First-principles data

formula	space group	system	theory	result
BeCd3S4	P-43m, no. 215	biaxial ε_∥ = +0.5%, (001) plane	BLYP+D3(BJ)	lowest optical-branch frequency at the BZ center (negative for an imaginary mode) 51.23 1/cm; mean electronic dielectric constant ε_∞ 5.981; n_∞ (orientational average) 2.446; n_e − n_o -0.009
In3Al2As5	R3m, no. 160	-	GFN1-xTB (tight binding)	V/N 24.9 Å³ per atom
Sn2PtS4Se2	C2/m	-	HSE06+D3(BJ)	calculated min. direct gap 1.916 eV
Hg3NBr3	Pm	-	hybrid DFT (HSE06)	formation energy -0.07 eV/atom
BaAgO2	Cmmm, no. 65	keeping the SrAgO2 lattice	SG4	calculated band gap 0.00 eV
potassium metagallate	I-42d, no. 122	-	DFT (r2SCAN)	electron band mass 0.39 m₀
MgPtNiAl	F-43m, no. 216	-	hybrid DFT (HSE06)	V/N 13.8 Å³ per atom
AuInSn	P42/mmc, no. 131	-	HISS	N(E) within ~0.2 eV of E_F 0.343 states/eV per atom
SrNiZn2	R3m, no. 160	-	DFT (PBEsol)	elastic Debye temperature θ_D 253.4 K
BaCuNiGa	R3m	on the lattice of BaIrNiGa	DFT (PBEsol)	N(E) within ~0.2 eV of E_F 0.700 states/eV per atom; ⟨v_F⟩ 4.188 10⁵ m/s; unscreened plasma energy averaged over polarisation directions 4.415 eV; intraband plasma energy for polarisation parallel to the basal plane 5.037 eV; Drude plasma energy ħω_p along the c axis 2.782 eV; ⟨ρλ⟩ (orientational average) 12.90 10⁻¹⁶ Ω m²
YRh2Sn	I4/mmm	-	PET-OMAD-S (machine-learned potential)	bulk modulus B_0 147 GPa
Pb2CdTeO6	Fm-3m	-	LDA (VWN)	calculated band gap 1.65 eV